Calculated properties

N dangling bond plus added H (two Si back-bonds) near the Si₃N₄/GaN polar-face interfaces, 1.8 Å into amorphous Si₃N₄ from interface 2 (N face, (000-1), of GaN); hybrid DFT (HSE06) (remark: one site in one model; a lower structure may be missing; a form with H as a separate proton is probably lower; not checked against measurements); energy gained by binding H, relative to interstitial H 1.8 Å into a-Si₃N₄, for E_F at the GaN valence-band edge -1.06 eV